Simulation summary

* NaLi2WO4 (space group I-42m): DFT-r2SCAN D_calc 5.048 g cm⁻³, average nearest-neighbour interatomic distance 1.951 Å, a 5.279 Å, lattice constant c 6.722 Å, avg. NN distance at the W site (4 neighbors) 1.848 Å
* trigonal ordered Mg0.125Cd0.5Zn0.375Te (space group #156): DFT-HSE06 D_calc 5.365 g cm⁻³, average nearest-neighbour interatomic distance 2.737 Å, a 4.512 Å, lattice constant c 29.68 Å, avg. NN distance at the Te site (4 neighbors) 2.771 Å
* monoclinic Sn5CdSe6 (space group #12): DFT-r2SCAN D_calc 6.104 g cm⁻³, average nearest-neighbour interatomic distance 2.905 Å, a 7.330 Å, lattice parameter b 12.63 Å, lattice constant c 7.355 Å, cell angle beta (conventional cell) 109.5 °
* orthorhombic CaSnZn2O4 (space group #44): rev-vdW-DF2 D_calc 4.583 g cm⁻³, average nearest-neighbour interatomic distance 2.072 Å, a 5.690 Å, lattice parameter b 5.699 Å, lattice constant c 7.900 Å, avg. NN distance at the Ca site (4 neighbors) 2.289 Å